DFT results

crystal, space group, case, method, remark, result
ordered Hg0.5Mg0.5Se, Cm, at 4 gigapascals, DFT-PBEsol, without LO-TO splitting, highest zone-center phonon frequency 321 cm⁻¹
ordered Mg0.5Zn0.5InF3, Fm-3m, -, GAM, without LO-TO splitting, highest zone-center phonon frequency 416 cm⁻¹
TiAuB, Cmcm, -, DFT-PBEsol, without LO-TO splitting, highest zone-center phonon frequency 838 cm⁻¹
Ru2ZnP, P4/mmm, -, DFT-PBEsol, -, "density of states within about 0.2 eV of the Fermi level 0.667 states/eV per atom; mean Fermi velocity 3.731 10⁵ m/s; Drude plasma energy (mean over directions) 6.489 eV; Drude plasma energy (in the basal plane) 6.786 eV; Drude plasma energy (along c) 5.850 eV; resistivity times mean free path, ρλ (mean over directions) 7.804 10⁻¹⁶ Ω m²"
CaPd3ZnAl, P2/m, -, PET-OMat-S (machine-learned potential), -, lowest optical phonon at the zone centre (negative if imaginary) 74.26 cm⁻¹
wurtzite H4NF, -, -, DFT-PBEsol, -, bulk modulus 34 GPa
Ca4OS3, Pmn21, -, DFT-r2SCAN, -, theoretical smallest direct gap 3.362 eV
V3CoIr2, C2/m, -, DFT-PBEsol, -, bulk modulus 280 GPa
TiIrRuGe, I-4m2, -, DFT-HSE06, -, density of states within about 0.2 eV of the Fermi level 0.231 states/eV per atom; mean Fermi velocity 7.509 10⁵ m/s; shear modulus (Hill average) 115.3 GPa; Young's modulus (Hill average) 301.4 GPa; elastic constant C11 375.3 GPa; elastic constant C12 223.7 GPa
ZnSiN2, R3m, -, DFT (LDA), -, theoretical smallest direct gap 0.964 eV
Be4Mg3Se2Te5, R3m, -, r2SCAN+SOC, -, theoretical smallest direct gap 1.885 eV
YNi2Al3, P6/mmm, -, DFT-PBEsol, -, density of states within about 0.2 eV of the Fermi level 0.518 states/eV per atom